Calculated properties

Formula & Space group & Case & Functional & net magnetization [μB/atom] \\
\hline
NiPbI$_{4}$ & #12 & - & LDA & 0.33 \\
Au$_{3}$Ti(100) surface & #139 & thickness t = 8.5 Å & PBE & 0.08 \\
AlCuCo(110) surface & #107 & thickness t = 4.0 Å & WC & 0.36 \\
Fe2CoNi & Cmcm & - & LDA & 1.90 \\
VSnSe4 & C2/m & sheet, 2 layers & PBE+D3(BJ) & 0.13 \\
cobalt (Co) & - & slab cut parallel to the (111) plane, around 14 Å in thickness & PBE & 1.65 \\
Nb & - & (110) film, about 9 Å thick, with Ti for the outermost Nb & PBEsol & 0.42 \\
CrPCl & #156 & - & HSE06 & 0.67 \\